Computed values

HISS gives hcp Ti(10-11) (film thickness 15.4 Å) a mean density of states in a window of roughly ±0.2 eV centred on E<sub>F</sub> of 0.568 states/eV per atom.
LDA predicts that a substitutional Si impurity at the Sb site (Si<sub>Sb</sub>) (site 2 of 3) in Sb<sub>5</sub>SeY<sub>6</sub> (space group C2/m, No. 12) (1 out of 15) has a mean density of states in a window of roughly ±0.4 eV centred on E<sub>F</sub> of 0.196 states/eV per atom.
r2SCAN predicts that the (010) surface of PdAuAg4 (space group C2/m) (4.1 Å film) has an average distance from each atom to its closest neighbor of 2.787 Å, a z<sub>max</sub> − z<sub>min</sub> of the slab's atomic positions of 2.116 Å and a minimum nearest-neighbour distance of 2.777 Å.
r2SCAN gives AuNi<sub>2</sub>Zn(100) (space group Pmmn, No. 59) (film thickness 10.6 Å) a WF of 5.00 eV.
optB88-vdW gives Al<sub>3</sub>Mo<sub>5</sub> (space group I4/mcm, No. 140) (remark: doubtful: it includes the strain energy of another functional's geometry) a formation enthalpy of -0.11 eV/atom.
r2SCAN predicts that neutral antisite Al on the Ga sublattice (Al<sub>Ga</sub>) (next to 2 As and 2 P) in Al<sub>2</sub>As<sub>3</sub>Ga<sub>4</sub>P<sub>3</sub> (space group Pm, No. 6) (periodic cell with 24 atoms) has an average outward displacement of the defect's nearest neighbors of -0.003 Å and a maximum change in position of a host atom of 0.006 Å.
LDA (VWN) gives a substitutional Ta impurity at the Y site (Ta<sub>Y</sub>) in AlB2-type B<sub>2</sub>Y (space group P6/mmm, No. 191) (1 out of 8) a mean density of states in a window of roughly ±0.4 eV centred on E<sub>F</sub> of 0.285 states/eV per atom.
HSE06 predicts that a substitutional Ir impurity at the Nb site (Ir<sub>Nb</sub>) (6-fold site) in hexagonal perovskite Ba<sub>5</sub>Nb<sub>4</sub>O<sub>15</sub> (1 out of 4) has a calculated largest gap near E<sub>F</sub> of 2.001 eV, a calculated occupied-unoccupied gap of 0.824 eV, a net spin magnetic moment per cell of 2 μB and a max. atomic spin moment m<sub>s</sub> of 1.184 μB. In the lab, undoped Ba5Nb4O15 (P-3m1) shows a band gap of 3.8 eV.